DFT (LDA) gives polar orthorhombic (Pca21) HfO2 with Sc on 3.12% of the cation sites and Nb on 3.12% of the cation sites (stress-free, one quasi-random Hf30ScNbO64 cell, single domain, axis 1 the long one and 3 along the polarization as counted from fluorite) (remark: not checked against measurements) a piezoelectric constant d33 of -2.4 pm/V, a piezoelectric constant d31 of -1.6 pm/V, a piezoelectric constant d32 of -1.9 pm/V, a piezoelectric constant d15 of -1.8 pm/V, a piezoelectric constant d24 of 7.6 pm/V and a piezoelectric constant d33,f of a clamped film (along c) of -3.63 pm/V.
DFT (LDA) predicts that wurtzite AlN with Ca on 12.5% of the cation sites and Zr on 12.5% of the cation sites (stress-free, one quasi-random Al36Ca6Zr6N48 cell, single domain) (remark: the same calculation in r2SCAN+rVV10 missed its lab check) has a piezoelectric constant d33 of 17.3 pm/V, a piezoelectric constant d31 of -6.6 pm/V, a piezoelectric constant d15 of -3.7 pm/V and a piezoelectric constant d33,f of a clamped film (along c) of 10.08 pm/V.
DFT (LDA) gives Mg/Ta co-substituted wurtzite AlN with cation-site fractions of 4.17% Mg and 2.08% Ta (cell and ions relaxed to zero stress, one Al45Mg2TaN48 SQS cell, single ferroelectric domain) (remark: the same calculation in r2SCAN+rVV10 missed its lab check) a piezoelectric constant d33 of 7.2 pm/V, a piezoelectric constant d31 of -2.9 pm/V, a piezoelectric constant d15 of -3.2 pm/V and a piezoelectric constant d33,f of a clamped film (along c) of 5.22 pm/V.
DFT-PBEsol predicts that Mg/Zr co-substituted wurtzite GaN with cation-site fractions of 4.17% Mg and 4.17% Zr (cell and ions relaxed to zero stress, one Ga44Mg2Zr2N48 SQS cell, single ferroelectric domain) (remark: the same calculation in r2SCAN+rVV10 missed its lab check) has a piezoelectric constant d33 of 3.8 pm/V, a piezoelectric constant d31 of -1.8 pm/V, a piezoelectric constant d15 of -3.5 pm/V and a piezoelectric constant d33,f of a clamped film (along c) of 2.73 pm/V.
DFT-HSE06 gives polar orthorhombic (Pca21) ZrO2 with Sr on 3.12% of the cation sites and Mo on 3.12% of the cation sites (stress-free, one quasi-random Zr30SrMoO64 cell, single domain, axis 1 the long one and 3 along the polarization as counted from fluorite) (remark: not checked against measurements) a piezoelectric constant d33 of -2.4 pm/V, a piezoelectric constant d31 of -10.1 pm/V, a piezoelectric constant d32 of -2.1 pm/V, a piezoelectric constant d15 of -8.6 pm/V, a piezoelectric constant d24 of 7.2 pm/V and a piezoelectric constant d33,f of a clamped film (along c) of -4.87 pm/V.
DFT (LDA) predicts that 12.5% Ge-substituted polar orthorhombic ZrO2 (space group Pca21), clustered dopant configuration (zero stress, Zr28Ge4O64 supercell, single domain, axis 1 ∥ long axis, axis 3 ∥ P (fluorite reference)) (remark: not checked against measurements; uncertain, as one strain is very soft) has a piezoelectric constant d33 of -4.2 pm/V, a piezoelectric constant d31 of -1.0 pm/V, a piezoelectric constant d32 of -3.0 pm/V, a piezoelectric constant d15 of -4.8 pm/V and a piezoelectric constant d24 of 9.6 pm/V.
DFT (LDA) predicts that wurtzite Ga0.75Sc0.25N alloyed with Al at 25% of the cation sites (cell and ions relaxed to zero stress, one Ga24Sc12Al12N48 SQS cell, single ferroelectric domain) (remark: the same calculation in r2SCAN+rVV10 missed its lab check) has a piezoelectric constant d33 of 11.8 pm/V, a piezoelectric constant d31 of -4.6 pm/V, a piezoelectric constant d15 of -3.5 pm/V and a piezoelectric constant d33,f of a clamped film (along c) of 7.22 pm/V.
DFT-HSE06 gives Al–Ce co-doped polar o-phase HfO2 (Pca2_1) with Al on 12.5% and Ce on 6.25% of cation sites, compensated by vacancies on 3.12% of O sites (0 GPa, Hf26Al4Ce2O62 quasirandom supercell, single configuration, single domain, 1-axis on the long axis, 3-axis on the polarization vector as defined from cubic fluorite) (remark: not checked against measurements; the polar phase is strongly distorted; uncertain, as one strain is very soft) a piezoelectric constant d33 of -5.9 pm/V, a piezoelectric constant d31 of -12.6 pm/V, a piezoelectric constant d32 of -5.3 pm/V, a piezoelectric constant d15 of -12.7 pm/V and a piezoelectric constant d24 of 6.5 pm/V.
DFT-r2SCAN predicts that polar orthorhombic (Pca2_1) ZrO2, Ce on 6.25% of cation sites, dopants filling adjacent cation planes in turn, planes normal to the polar phase's c axis (zero stress, Zr30Ce2O64 supercell, single domain, axis 1 ∥ long axis, axis 3 ∥ P (fluorite reference)) (remark: not checked against measurements) has a piezoelectric constant d33 of -2.2 pm/V, a piezoelectric constant d31 of -3.8 pm/V, a piezoelectric constant d32 of -3.1 pm/V, a piezoelectric constant d15 of -3.4 pm/V, a piezoelectric constant d24 of 8.8 pm/V and a piezoelectric constant d33,f of a clamped film (along c) of -4.33 pm/V.
DFT-r2SCAN gives polar orthorhombic (Pca21) HfO2 with Y on 3.12% of the cation sites and Ta on 3.12% of the cation sites (stress-free, one quasi-random Hf30YTaO64 cell, single domain, axis 1 the long one and 3 along the polarization as counted from fluorite) (remark: not checked against measurements) a piezoelectric constant d33 of -1.6 pm/V, a piezoelectric constant d31 of -4.1 pm/V, a piezoelectric constant d32 of -1.7 pm/V, a piezoelectric constant d15 of -3.3 pm/V, a piezoelectric constant d24 of 6.8 pm/V and a piezoelectric constant d33,f of a clamped film (along c) of -3.24 pm/V.
DFT-PBEsol gives polar orthorhombic (Pca21) ZrO2 with Zn on 6.25% of the cation sites and compensating vacancies on 3.12% of the O sites (stress-free, one quasi-random Zr30Zn2O62 cell, single domain, axis 1 the long one and 3 along the polarization as counted from fluorite) (remark: not checked against measurements) a piezoelectric constant d33 of -1.5 pm/V, a piezoelectric constant d31 of -0.8 pm/V, a piezoelectric constant d32 of -3.1 pm/V, a piezoelectric constant d15 of -0.3 pm/V, a piezoelectric constant d24 of 13.7 pm/V and a piezoelectric constant d33,f of a clamped film (along c) of -2.80 pm/V.
DFT (LDA) gives polar orthorhombic (Pca21) HfO2 with Sc on 6.25% of the cation sites, compensating vacancies on 1.56% of the O sites and uncompensated vacancies on 3.12% of the O sites (stress-free, one quasi-random Hf30Sc2O61 cell, single domain, axis 1 the long one and 3 along the polarization as counted from fluorite) (remark: not checked against measurements) a piezoelectric constant d33 of -3.4 pm/V, a piezoelectric constant d31 of -0.8 pm/V, a piezoelectric constant d32 of -1.7 pm/V, a piezoelectric constant d15 of -1.4 pm/V, a piezoelectric constant d24 of 7.6 pm/V and a piezoelectric constant d33,f of a clamped film (along c) of -4.32 pm/V.
DFT-HSE06 gives La-doped polar orthorhombic HfO2 (Pca2₁) with La on 18.8% of cation sites and charge-compensating vacancies on 4.69% of O sites (0 GPa, Hf26La6O61 quasirandom supercell, single configuration, single domain, 1-axis on the long axis, 3-axis on the polarization vector as defined from cubic fluorite) (remark: not checked against measurements; the polar phase is strongly distorted) a piezoelectric constant d33 of -1.3 pm/V, a piezoelectric constant d31 of -2.8 pm/V, a piezoelectric constant d32 of -0.9 pm/V, a piezoelectric constant d15 of -0.2 pm/V, a piezoelectric constant d24 of 3.9 pm/V and a piezoelectric constant d33,f of a clamped film (along c) of -2.44 pm/V.
DFT (LDA) gives wurtzite AlN with B on 12.5% of the cation sites and Y on 12.5% of the cation sites (stress-free, one quasi-random Al36B6Y6N48 cell, single domain) (remark: the same calculation in r2SCAN+rVV10 missed its lab check) a piezoelectric constant d33 of 12.0 pm/V, a piezoelectric constant d31 of -5.0 pm/V, a piezoelectric constant d15 of -4.7 pm/V and a piezoelectric constant d33,f of a clamped film (along c) of 7.29 pm/V.
DFT-PBEsol predicts that wurtzite AlN alloyed with La at 8.33% of the cation sites (cell and ions relaxed to zero stress, one Al44La4N48 SQS cell, single ferroelectric domain) (remark: the same calculation in r2SCAN+rVV10 missed its lab check) has a piezoelectric constant d33 of 7.4 pm/V, a piezoelectric constant d31 of -3.2 pm/V, a piezoelectric constant d15 of -5.3 pm/V and a piezoelectric constant d33,f of a clamped film (along c) of 5.19 pm/V.
r2SCAN+rVV10 gives cation-codoped polar orthorhombic HfO2 containing Lu (6.25% of cation sites) and Nb (6.25% of cation sites) (0 GPa, Hf28Lu2Nb2O64 quasirandom supercell, single configuration, single domain, 1-axis on the long axis, 3-axis on the polarization vector as defined from cubic fluorite) (remark: not checked against measurements) a piezoelectric constant d33 of -2.0 pm/V, a piezoelectric constant d31 of -3.0 pm/V, a piezoelectric constant d32 of -1.9 pm/V, a piezoelectric constant d15 of -2.5 pm/V, a piezoelectric constant d24 of 7.2 pm/V and a piezoelectric constant d33,f of a clamped film (along c) of -3.54 pm/V.
r2SCAN+rVV10 predicts that wurtzite GaN alloyed with Sc at 16.7% of cation sites, with Sc filling contiguous (0001) planes in turn (Ga40Sc8N48 supercell, zero stress, monodomain) (remark: this method missed its lab check) has a piezoelectric constant d33 of 3.7 pm/V, a piezoelectric constant d31 of -1.8 pm/V, a piezoelectric constant d15 of -4.8 pm/V and a piezoelectric constant d33,f of a clamped film (along c) of 2.54 pm/V.
DFT-PBEsol predicts that wurtzite Al0.75Sc0.25N carrying Si on the cation sublattice at 2.08% site occupancy and C on the anion sublattice at 2.08% site occupancy (cell and ions relaxed to zero stress, one Al35Sc12SiCN47 SQS cell, single ferroelectric domain) (remark: the same calculation in r2SCAN+rVV10 missed its lab check) has a piezoelectric constant d33 of 19.1 pm/V, a piezoelectric constant d31 of -6.9 pm/V, a piezoelectric constant d15 of -2.8 pm/V and a piezoelectric constant d33,f of a clamped film (along c) of 11.04 pm/V.
DFT-PBEsol gives polar orthorhombic (Pca21) ZrO2 with In on 12.5% of the cation sites and compensating vacancies on 3.12% of the O sites (stress-free, one quasi-random Zr28In4O62 cell, single domain, axis 1 the long one and 3 along the polarization as counted from fluorite) (remark: not checked against measurements) a piezoelectric constant d33 of -2.2 pm/V, a piezoelectric constant d31 of -2.7 pm/V, a piezoelectric constant d32 of -2.5 pm/V, a piezoelectric constant d15 of -2.3 pm/V, a piezoelectric constant d24 of 10.1 pm/V and a piezoelectric constant d33,f of a clamped film (along c) of -3.87 pm/V.
DFT-r2SCAN gives polar orthorhombic (Pca21) HfO2 with Gd on 12.5% of the cation sites and Nb on 12.5% of the cation sites (stress-free, one quasi-random Hf24Gd4Nb4O64 cell, single domain, axis 1 the long one and 3 along the polarization as counted from fluorite) (remark: not checked against measurements) a piezoelectric constant d33 of -2.6 pm/V, a piezoelectric constant d31 of -7.8 pm/V, a piezoelectric constant d32 of -2.0 pm/V, a piezoelectric constant d15 of -5.5 pm/V, a piezoelectric constant d24 of 9.3 pm/V and a piezoelectric constant d33,f of a clamped film (along c) of -4.98 pm/V.
DFT-HSE06 gives Zn0.67Mg0.33O:S (wurtzite, 4.17% of anion sites substituted) (cell and ions relaxed to zero stress, one Zn32Mg16O46S2 SQS cell, single ferroelectric domain) (remark: the same calculation in r2SCAN+rVV10 missed its lab check) a piezoelectric constant d33 of 12.5 pm/V, a piezoelectric constant d31 of -5.7 pm/V, a piezoelectric constant d15 of -8.9 pm/V and a piezoelectric constant d33,f of a clamped film (along c) of 6.85 pm/V.
DFT-PBEsol gives Zn/Sn co-substituted wurtzite AlN with cation-site fractions of 12.5% Zn and 12.5% Sn (cell and ions relaxed to zero stress, one Al36Zn6Sn6N48 SQS cell, single ferroelectric domain) (remark: the same calculation in r2SCAN+rVV10 missed its lab check) a piezoelectric constant d33 of 6.5 pm/V, a piezoelectric constant d31 of -2.8 pm/V, a piezoelectric constant d15 of -4.3 pm/V and a piezoelectric constant d33,f of a clamped film (along c) of 4.64 pm/V.
DFT-r2SCAN gives wurtzite GaN with Zr on 12.5% of the cation sites and compensating vacancies on 4.17% of the cation sites (stress-free, one quasi-random Ga40Zr6N48 cell, single domain) (remark: the same calculation in r2SCAN+rVV10 missed its lab check) a piezoelectric constant d33 of 6.7 pm/V, a piezoelectric constant d31 of -2.4 pm/V, a piezoelectric constant d15 of -2.9 pm/V and a piezoelectric constant d33,f of a clamped film (along c) of 5.00 pm/V.
DFT (LDA) gives orthorhombic Pca2_1 Hf0.5Zr0.5O2 doped with Ge on 3.12% of the cation sites, with uncompensated vacancies on 1.56% of the O sites (0 GPa, Zr16Hf15GeO63 quasirandom supercell, single configuration, single domain, 1-axis on the long axis, 3-axis on the polarization vector as defined from cubic fluorite) (remark: not checked against measurements) a piezoelectric constant d33 of -3.2 pm/V, a piezoelectric constant d31 of -1.0 pm/V, a piezoelectric constant d32 of -2.6 pm/V, a piezoelectric constant d15 of -3.6 pm/V, a piezoelectric constant d24 of 8.4 pm/V and a piezoelectric constant d33,f of a clamped film (along c) of -4.44 pm/V.
DFT-HSE06 predicts that cation-codoped polar orthorhombic ZrO2 containing Y (3.12% of cation sites) and Nb (3.12% of cation sites) (0 GPa, Zr30YNbO64 quasirandom supercell, single configuration, single domain, 1-axis on the long axis, 3-axis on the polarization vector as defined from cubic fluorite) (remark: not checked against measurements) has a piezoelectric constant d33 of -1.7 pm/V, a piezoelectric constant d31 of -5.3 pm/V, a piezoelectric constant d32 of -2.5 pm/V, a piezoelectric constant d15 of -4.4 pm/V, a piezoelectric constant d24 of 7.7 pm/V and a piezoelectric constant d33,f of a clamped film (along c) of -3.77 pm/V.
DFT-HSE06 predicts that wurtzite AlN with substitutional Be on 18.8% of cations, charge-compensated by N vacancies on 6.25% of the N sublattice (cell and ions relaxed to zero stress, one Al39Be9N45 SQS cell, single ferroelectric domain) (remark: the same calculation in r2SCAN+rVV10 missed its lab check) has a piezoelectric constant d33 of 5.8 pm/V, a piezoelectric constant d31 of -2.3 pm/V, a piezoelectric constant d15 of -2.3 pm/V and a piezoelectric constant d33,f of a clamped film (along c) of 4.29 pm/V.
DFT-PBEsol predicts that Sr-doped polar orthorhombic Hf0.5Zr0.5O2 (Pca2₁) with Sr on 6.25% of cation sites and charge-compensating vacancies on 3.12% of O sites (0 GPa, Hf15Zr15Sr2O62 quasirandom supercell, single configuration, single domain, 1-axis on the long axis, 3-axis on the polarization vector as defined from cubic fluorite) (remark: not checked against measurements) has a piezoelectric constant d33 of -2.4 pm/V, a piezoelectric constant d31 of -1.0 pm/V, a piezoelectric constant d32 of -3.9 pm/V, a piezoelectric constant d15 of -3.8 pm/V, a piezoelectric constant d24 of 7.0 pm/V and a piezoelectric constant d33,f of a clamped film (along c) of -4.04 pm/V.
DFT-r2SCAN gives wurtzite AlN alloyed with Sc at 8.33% of the cation sites (cell and ions relaxed to zero stress, one Al44Sc4N48 SQS cell, single ferroelectric domain) a piezoelectric constant d33 of 7.0 pm/V, a piezoelectric constant d31 of -2.8 pm/V, a piezoelectric constant d15 of -2.4 pm/V and a piezoelectric constant d33,f of a clamped film (along c) of 5.12 pm/V.
r2SCAN+rVV10 gives wurtzite AlN with Er on 25% of the cation sites (stress-free, one quasi-random Al36Er12N48 cell, single domain) (remark: this method missed its lab check) a piezoelectric constant d33 of 12.0 pm/V, a piezoelectric constant d31 of -5.1 pm/V, a piezoelectric constant d15 of -4.1 pm/V and a piezoelectric constant d33,f of a clamped film (along c) of 7.29 pm/V.
DFT-r2SCAN gives orthorhombic Pca2₁ Hf0.25Zr0.75O2 (0 GPa, Zr24Hf8O64 quasirandom supercell, single configuration, single domain, 1-axis on the long axis, 3-axis on the polarization vector as defined from cubic fluorite) (remark: not checked against measurements) a piezoelectric constant d33 of -1.8 pm/V, a piezoelectric constant d31 of -3.7 pm/V, a piezoelectric constant d32 of -2.6 pm/V, a piezoelectric constant d15 of -3.5 pm/V, a piezoelectric constant d24 of 8.0 pm/V and a piezoelectric constant d33,f of a clamped film (along c) of -3.69 pm/V.
DFT-r2SCAN gives wurtzite Al0.75Sc0.25N alloyed with Gd at 12.5% of the cation sites (cell and ions relaxed to zero stress, one Al30Sc12Gd6N48 SQS cell, single ferroelectric domain) (remark: the same calculation in r2SCAN+rVV10 missed its lab check) a piezoelectric constant d33 of 20.4 pm/V, a piezoelectric constant d31 of -7.9 pm/V, a piezoelectric constant d15 of -3.1 pm/V and a piezoelectric constant d33,f of a clamped film (along c) of 11.24 pm/V.
DFT-PBEsol gives wurtzite GaN with Sc on 50% of the cation sites (stress-free, one quasi-random Ga24Sc24N48 cell, single domain) (remark: the same calculation in r2SCAN+rVV10 missed its lab check) a piezoelectric constant d33 of 51.9 pm/V, a piezoelectric constant d31 of -17.9 pm/V, a piezoelectric constant d15 of -2.5 pm/V and a piezoelectric constant d33,f of a clamped film (along c) of 19.64 pm/V.